YScBrCl2 (space group C2/m) by r2SCAN+rVV10 → electron mass within layers 1.7 m_e, electron density of states mass 3.2 m_e, effective density of conduction states at 300 K 1.4e+20 per cm³, distance to the next conduction band 0.09 eV, hole mass 14 m_e, hole mass within layers 11 m_e
monoclinic C14H16MnN2O6 (space group P2_1/c, no. 14) by r2SCAN+rVV10 → electron mass within layers 6.0 m_e, electron density of states mass 3.7 m_e, effective density of conduction states at 300 K 1.8e+20 per cm³, distance to the next conduction band of its spin 0.00 eV, distance to the conduction bottom of the other spin 0.13 eV, hole mass within layers 48 m_e
orthorhombic NaSnHPO4F (space group Pnma, no. 62) by r2SCAN+rVV10 → electron mass within layers 0.81 m_e, electron density of states mass 1.7 m_e, effective density of conduction states at 300 K 5.7e+19 per cm³, distance to the next conduction band 0.00 eV, hole mass 1.2 m_e, hole mass within layers 0.80 m_e
BaCdSn2F8 (space group P2/m) by r2SCAN+rVV10 → electron mass within layers 0.64 m_e, electron density of states mass 1.4 m_e, effective density of conduction states at 300 K 4.4e+19 per cm³, distance to the next conduction band 0.13 eV, hole mass 2.7 m_e, hole mass within layers 1.8 m_e
triclinic ZrS2I2 (space group P-1, no. 2) by r2SCAN+rVV10 → electron mass within layers 3.7 m_e, electron density of states mass 5.1 m_e, effective density of conduction states at 300 K 2.9e+20 per cm³, distance to the next conduction band 0.98 eV, hole mass 1.9 m_e, hole mass within layers 2.4 m_e
C8H7KO2Se (space group P21/c) by r2SCAN+rVV10 → electron mass within layers 26 m_e, electron density of states mass 14 m_e, effective density of conduction states at 300 K 1.4e+21 per cm³, distance to the next conduction band 0.00 eV, hole mass 6.4 m_e, hole mass within layers 5.6 m_e
monoclinic GeV2I6 (space group C2/m, no. 12) by r2SCAN+U+rVV10 → electron mass within layers 0.63 m_e, electron density of states mass 0.73 m_e, effective density of conduction states at 300 K 1.6e+19 per cm³, distance to the next conduction band of its spin 0.17 eV, distance to the conduction bottom of the other spin 0.09 eV, hole mass 1.7 m_e
TlMo2O2Cl7 (space group Pmmn) by r2SCAN+U+rVV10 → electron mass within layers 12 m_e, electron density of states mass 13 m_e, effective density of conduction states at 300 K 1.2e+21 per cm³, distance to the next conduction band of its spin 0.00 eV, hole mass 8.1 m_e, hole mass within layers 5.4 m_e
monoclinic WO2IBr (space group Cc, no. 9) by r2SCAN+rVV10 → electron mass within layers 0.30 m_e, electron density of states mass 1.4 m_e, effective density of conduction states at 300 K 3.9e+19 per cm³, distance to the next conduction band 0.31 eV, hole mass 1.1 m_e, hole mass within layers 1.0 m_e
triclinic Mn4Co2CaO12 (space group P1, no. 1) by r2SCAN+U+rVV10 → electron mass within layers 1.9 m_e, electron density of states mass 3.1 m_e, effective density of conduction states at 300 K 1.3e+20 per cm³, distance to the next conduction band of its spin 0.02 eV, distance to the conduction bottom of the other spin 0.53 eV, hole mass 4.5 m_e
monoclinic FeCH3PO3·H2O (space group P2_1, no. 4) by r2SCAN+rVV10 → electron mass within layers 28 m_e, electron density of states mass 28 m_e, effective density of conduction states at 300 K 3.7e+21 per cm³, distance to the next conduction band of its spin 0.02 eV, hole density of states mass 33 m_e, effective density of valence states at 300 K 4.8e+21 per cm³
orthorhombic Ba(OH)2·H2O (space group Pmc2_1, no. 26) by r2SCAN+rVV10 → electron mass within layers 0.50 m_e, electron density of states mass 0.49 m_e, effective density of conduction states at 300 K 8.6e+18 per cm³, distance to the next conduction band 0.85 eV, hole mass 2.3 m_e, hole mass within layers 1.5 m_e
monoclinic NaGeCl3 (space group P2_1/c, no. 14) by r2SCAN+rVV10 → electron mass within layers 0.56 m_e, electron density of states mass 3.3 m_e, effective density of conduction states at 300 K 1.5e+20 per cm³, distance to the next conduction band 0.00 eV, hole mass 1.2 m_e, hole mass within layers 1.0 m_e
triclinic HgPF6I (space group P1, no. 1) by r2SCAN+rVV10 → electron mass within layers 0.36 m_e, electron density of states mass 0.80 m_e, effective density of conduction states at 300 K 1.8e+19 per cm³, distance to the next conduction band 4.50 eV, hole mass 4.4 m_e, hole mass within layers 2.9 m_e
monoclinic InCmCl6 (space group C2, no. 5) by r2SCAN+rVV10 → electron mass within layers 1.5 m_e, electron density of states mass 1.2 m_e, effective density of conduction states at 300 K 3.2e+19 per cm³, distance to the next conduction band of its spin 0.14 eV, distance to the conduction bottom of the other spin 0.01 eV, hole mass 3.0 m_e
SrTcBr6 (space group C2/m) by r2SCAN+rVV10 → electron mass within layers 5.4 m_e, electron density of states mass 6.5 m_e, effective density of conduction states at 300 K 4.2e+20 per cm³, distance to the next conduction band of its spin 0.01 eV, hole mass 2.6 m_e, hole mass within layers 2.8 m_e